According to r2SCAN, an O atom (bonded to 3 In and 1 Zn at 2.04 to 2.28 Å) (the higher in coupling of 2 such) in amorphous In-Zn oxide (In:Zn = 2:1) (defect-free, quenched sample 7) (remark: such values missed their lab check; a learned potential made the glass) has a quadrupole coupling C_Q of ¹⁷O of 2.62 MHz and a field-gradient asymmetry η of 0.33.
According to LAK on r2SCAN geometries, an O atom (bonded to 4 Zn; 3.36 Å from the defect) at an O vacancy (charge +2; the missing O was bonded to 2 In and 2 Zn; nearest metals Zn at 2.4 Å, In at 2.5 Å, Zn at 2.7 Å, In at 2.8 Å and Zn at 2.9 Å) in indium zinc oxide (amorphous, 1 In per 1 Zn) (remark: such values missed their lab check; a learned potential made the glass) has a quadrupole coupling C_Q of ¹⁷O of 2.64 MHz.